First-principles data

Crystal  Case  Theory  Remark  Result
Ga_As near the Al2O3/In0.5Ga0.5As(110) interface  5.1 Å into the In0.5Ga0.5As from interface 1, the upper (110) face of In0.5Ga0.5As against Al2O3, at a site bonded to 2 Ga + 2 In, Fermi level at the VBM of In0.5Ga0.5As, against α-Ga and grey As  HISS  one site in one model; a hybrid's energy for a metal is a doubtful reference; not checked against measurements  formation energy, charge state +2 2.80 eV; formation energy, charge state +1 2.59 eV; formation energy, charge state 0 2.61 eV; formation energy, charge state -1 2.97 eV; formation energy, charge state -2 3.70 eV
interstitial O in non-crystalline Ga-Zn oxide of metal ratio Ga:Zn = 2:1  at a site where it rests at charge 0 as a peroxide ion, with O bonded to Ga at 1.90 Å, and O bonded to Zn at 2.05 Å, Zn at 2.08 Å, Ga at 2.19 Å, Fermi level at the conduction band minimum, against ½O2  HSE06  a learned potential made the glass; not checked against measurements, and a related check on crystals missed; one site in one model; includes a lasting rearrangement of the glass  formation energy of the defect in the -2 charge state -1.71 eV